When CaBePF in R-3m is calculated with r2SCAN, the volumetric mass density is 2.73 g/cm³, the energy above the lowest-energy combination of other phases is 31 meV/atom and the cohesive energy E<sub>c</sub> is 4.64 eV per atom.
We ran r²SCAN+rVV10 on Ca3PdAu2Sn3 in P-62m and found that its ΔH<sub>f</sub> is -0.80 eV per atom.
We ran r²SCAN+rVV10 on CsPb<sub>2</sub>BiSe<sub>2</sub>S<sub>2</sub> in R-3m and found that its modulus of elasticity in shear is 23 GPa and its Young's modulus is 58 GPa.
We ran HSE06 on KB4C2N3 in Amm2 and found that its calculated band-gap energy is 2.64 eV.
When Sc<sub>2</sub>NiGe<sub>6</sub> in Cmmm (compare: mixture) is calculated with RPBE, the V<sub>RPBE</sub> is 18.17 Å³ per atom and the energy of formation E<sub>f</sub> at the RPBE level is -0.404 eV per atom.
We ran r²SCAN+rVV10 on CdZn<sub>7</sub>P<sub>16</sub> in Pc and found that its volumetric mass density is 3.71 g/cm³, its energy above the lowest-energy combination of other phases is 6 meV/atom and its cohesive energy E<sub>c</sub> is 3.20 eV per atom.
We ran r²SCAN+rVV10 on NaCa<sub>4</sub>GaAs<sub>2</sub>Te<sub>3</sub> (001) in P2<sub>1</sub>/c and found that its ionisation energy is 3.80 eV.
We ran HSE06 on BaCdZnAs<sub>2</sub> in Cmme and found that its calculated E<sub>g</sub> (direct) is 0.77 eV and its calculated electronic band gap E<sub>g</sub> with SOC included is 0.36 eV.
When Ga<sub>3</sub>AsS<sub>3</sub> in Pmn2<sub>1</sub> is calculated with HSE06, the calculated E<sub>g</sub> (direct) is 2.68 eV and the calculated electronic band gap E<sub>g</sub> with SOC included is 2.52 eV.
When MgWN<sub>2</sub> in R3m is calculated with HSE06, the calculated E<sub>g</sub> (direct) is 2.53 eV and the calculated electronic band gap E<sub>g</sub> with SOC included is 1.57 eV.
When La2Pd4Zn3 in Cmce is calculated with r2SCAN, the modulus of elasticity in shear is 30 GPa and the Young's modulus is 82 GPa.
We ran r2SCAN on CaCu<sub>3</sub>Pt<sub>2</sub>Ru<sub>2</sub>O<sub>12</sub> (100) in Pmmn (slab: large) and found that its energy of adsorption of NH<sub>3</sub> (r²SCAN meta-GGA) is -1.66 eV.